Simulation summary

When the reaction O-H* + SiH2Cl2 → O-SiH2Cl* + HCl (first ligand exchange) on hydroxylated wurtzite ZnO(0001), with 5.6 bridging OH per nm² (1.08 nm² cell) is calculated with r2SCAN+rVV10 (remark: a more strongly bound state lies off this path; the polar slab has an unscreened field), the zero-point vibrational contribution to ΔE_ads in the pre-reaction state is 0.09 eV.